Simulation summary

Hf3Zr2C2N3 (I4mm), (110) surface, 4.6 Å film by PBEsol => near-Fermi-level density of states (DOS, window half-width ≈ 0.2 eV) 0.401 states/eV per atom
Y-Zr-Zn compound Y2ZrZn3 (P-3m1, No. 164), (10-10)-oriented surface, 16.8 Å thick film by r2SCAN+SOC => near-Fermi-level density of states (DOS, window half-width ≈ 0.2 eV) 0.920 states/eV per atom
Ir-Al compound Ir4Al, (100) thin film, ~9 Å thick ({310} of the parent cubic lattice), outermost Ir replaced by Cu by BEEF-vdW => near-Fermi-level density of states (DOS, window half-width ≈ 0.2 eV) 0.897 states/eV per atom
Hf6Fe5Co (Immm), (001) surface, 19.8 Å film by r2SCAN => near-Fermi-level density of states (DOS, window half-width ≈ 0.2 eV) 0.507 states/eV per atom, electron spin polarization in an energy window around EF 4.08 %, largest single-site spin moment (m_max) 2.349 μ_B
strontium copper silicide Sr2CuSi (R3m, No. 160), (11-20)-oriented surface, 6.2 Å thick film by HSE06 => near-Fermi-level density of states (DOS, window half-width ≈ 0.2 eV) 0.394 states/eV per atom
Fe-Zn-Al compound Fe2ZnAl (I-4m2, No. 119), (100)-oriented surface, 3.6 Å thick film by r2SCAN => near-Fermi-level density of states (DOS, window half-width ≈ 0.2 eV) 0.603 states/eV per atom, largest single-site spin moment (m_max) 2.705 μ_B
palladium silver gallium fluoride PdAg2GaF6 (P-1, No. 2) by HSE12s => near-Fermi-level density of states (DOS, window half-width ≈ 0.2 eV) 0.399 states/eV per atom
Rh4Zn3Sb (I4/mmm), (100) surface, 10.8 Å film by LDA => near-Fermi-level density of states (DOS, window half-width ≈ 0.2 eV) 0.464 states/eV per atom